1. ZnInGaO4 (R3m), V on Ga's site, ordered model, charge +2, no free-carrier scattering, 1e20 defects/cm³: HSE06 (partly with r²SCAN force constants) + T-matrix and Boltzmann transport (remark: the same calculation in r2SCAN missed its lab check on dopants that give free carriers; the real, disordered material conducts heat much less well) mean phonon-defect scattering rate from the mass change alone (0.5 THz) 0.00038 ns⁻¹, mean phonon-defect scattering rate from the mass change alone (1 THz) 0.0059 ns⁻¹, mean phonon-defect scattering rate from the mass change alone (1.5 THz) 0.030 ns⁻¹, mean phonon-defect scattering rate from the mass change alone (2 THz) 0.090 ns⁻¹, mean phonon-defect scattering rate from the mass change alone (3 THz) 0.15 ns⁻¹, mean phonon-defect scattering rate from the mass change alone (4 THz) 0.91 ns⁻¹
2. TiBr4* + AlCl3* -> AlBrCl3* + TiBr3* on γ-TiAl(110) with Al termination: RPBE//rev-vdW-DF2 (remark: this method puts whole depositions too far uphill; may include the slab's own magnetism) reaction energy (each species adsorbed separately) 0.55 eV
3. interstitial H near the Al2O3/Al0.25Ga0.75N(0001) interface, 2.4 Å into the amorphous Al2O3 from interface 1, the Ga face, (0001), of Al0.25Ga0.75N against Al2O3, bonded to 1 O at charge +1, bonded to 3 Al at charge -1: HSE06 hybrid DFT (remark: one site in one model; a metastable level; this method missed its lab check; includes rebonding) vertical level above valence band of Al0.25Ga0.75N (charge 0 to -1) 4.23 eV, relaxation energy after the vertical transition (charge 0 to -1) 2.87 eV, mass-weighted displacement ΔQ between the charge states (0/-1) 9.2 amu^½ Å
4. α-quartz SiO2 (P3221), Cu on Si's site, charge -1, spin 1, about C2 symmetry, nucleus: Si with 4 O at 1.58 to 1.63 Å, 3.14 Å from the atom with the most spin, mean of 2 alike: PBEsol on HSE06 geometries (remark: the isotropic part lacks core polarization) isotropic ²⁹Si hyperfine coupling a -1.04 MHz, axial ²⁹Si hyperfine coupling b (A∥ = a + 2b) -0.79 MHz
5. single H2 molecule in an interstitial position in amorphous 1:1 In-Zn oxide: r2SCAN meta-GGA (remark: a learned potential made the glass; not checked against measurements) standard deviation over sites beside voids of the lowest single-hop barrier (charge 0, from H2 to one H on metal and a hydroxyl) 0.18 eV, standard deviation over sites beside voids of the lowest single-hop barrier (charge 0, H2 moves to another place) 0.34 eV
6. Hf2Si (I4/mcm): RPBE + Boltzmann transport (remark: the same calculation in r2SCAN missed its lab check) phonon-limited resistivity at 373 K (along a) 49.0 μΩ cm, phonon-limited resistivity at 373 K (along c) 18.4 μΩ cm, phonon-limited resistivity at 373 K (averaged over directions) 31.6 μΩ cm
7. fragmentation of gaseous SiF3(NCO) into SiF3 and NCO⁻ upon electron capture: r²SCAN-D4//ωB97X-D3(BJ) (remark: not checked against measurements) thermochemical threshold energy at 0 K 1.92 eV
8. S segregated at the Σ9 (221)[1-10] symmetric tilt grain boundary in fcc Rh, substituting for Rh 0.9 Å from the boundary plane, one solute atom per 0.87 nm²: r2SCAN meta-GGA (remark: this method missed its lab check; the solute relaxes over 1 Å off that site) segregation energy from a substitutional site in bulk Rh (negative if bound) -0.85 eV
9. SiH4 adsorbate on a clean TiSi2(001) substrate (C54 phase), coverage 0.64 per nm², intact: r²SCAN+rVV10 (remark: the thin slab distorts; the surface is metastable, as it has a lower form) net Bader charge on the adsorbate -0.67 e, work function change on adsorption 0.33 eV
10. SiI4 on the Si-terminated (111) surface of CoSi2: rev-vdW-DF2 (remark: this method missed its lab check on binding energies) harmonic free energy of adsorption at 10 Pa (200 °C) 0.61 eV, harmonic free energy of adsorption at 10 Pa (300 °C) 0.88 eV, harmonic free energy of adsorption at 10 Pa (400 °C) 1.14 eV
11. e + ZrCl2(OH) → OH + ZrCl2+ + 2e (dissociative ionization, gas phase): CCSD(T)//ωB97X-D3(BJ) (remark: not checked against measurements) thermochemical threshold energy at 0 K 13.03 eV
12. second transition state in the aqueous cleavage of the Si-Si bond of SiH2(OH)-Si(SiH3)2GeH3 (a cluster model of SiGe) by water, 3 further explicit waters, in pure water, direct path with no adduct; at this point: H transfer: ωB97M-V/SMD//B3LYP-D4 intrinsic atomic orbital charge on the central Si 1.38 e, intrinsic atomic orbital charge on the leaving Si -0.38 e